First-principles data

r2SCAN-L predicts that stannite Cu2CdSnS4 [I-42m] has a computed widest gap near the Fermi level of 0.520 eV and a computed gap between filled and empty levels of 0.163 eV. As measured, it has a band gap of 1.39 eV (tetragonal).

HSE06+D3(BJ) gives a Pb-on-Ga substitution (site 4 of 5) in In3Ga5Se8 [P3m1] (on 1 of 15 sublattice sites) a computed gap between filled and empty levels of 0.251 eV and a largest spin moment on one atom of 0.132 μB.

r2SCAN meta-GGA gives the (100) surface of Hg3ZnTe4 [I-42m] (6.4 Å film) (remark: doubtful: the cells may differ in a second way, such as a distortion that only some of them made, so their differences needn't come from the stated change) a surface energy of 0.38 J/m2.

CAM-B3LYP predicts that wolframite-type scandium tantalate has a computed band gap of 8.94 eV.

HSE06 hybrid DFT gives a neutral Pt antisite on the Ge site in PtGeTe [Pca21] (24-atom host supercell) a computed gap between filled and empty levels of 0.017 eV.

HSE06 hybrid DFT gives a Ge-on-Si substitution (13-fold site) in Zr5Si4 [P63/mcm] (on 1 of 16 sublattice sites) a density of states within about 0.4 eV of the Fermi level of 0.379 states/eV per atom.

r2SCAN+D3(BJ) gives a sheet of W2S3Te [C2/m] (3 layers) a mean distance to the nearest neighbour of 2.453 Å, a height between the outermost atoms of 16.54 Å and a mean spacing of the layers of 6.522 Å.

DFT (PBEsol) predicts that a KTlCl4(001) slab [I41/a] (3.8 Å thin film) has an ionization potential of 7.81 eV.

DFT (PBEsol) predicts that a neutral H interstitial in SrMo2Si2C [P4/mmm] (24-atom host supercell) has a density of states within about 0.4 eV of the Fermi level of 0.468 states/eV per atom.

PET-OMAD-S (machine-learned potential) gives BeZnHg3Te5 [Pm] a formation energy of -0.18 eV/atom.

r2SCAN meta-GGA gives K2Li2ZrTe4 [C222] a lattice constant a of 6.580 Å, a lattice constant b of 14.55 Å and a lattice constant c of 6.567 Å.

DFT (PBEsol) gives IrCo3Si2 [Pmc21] a density of states within about 0.4 eV of the Fermi level of 0.872 states/eV per atom, a spin polarisation near the Fermi level of -7.20 % and a largest spin moment on one atom of 0.591 μB.

WC predicts that the (10-10) surface of Mg3Y3CuGe2 [P-62m] (18.6 Å film) has a work function of 2.56 eV.

MVS gives a Ca2MoN3(100) slab [P-1] (9.8 Å thin film) an electron affinity of 1.51 eV.

PET-MAD-S 1.6+D3(BJ) (machine-learned potential) gives KRb3Cl8F4 [I4/mmm] a formation energy of -1.61 eV/atom.

HSE06 hybrid DFT gives a Na2TlNbO4(100) slab [I-42m] (5.9 Å thin film) a computed band gap of 3.97 eV.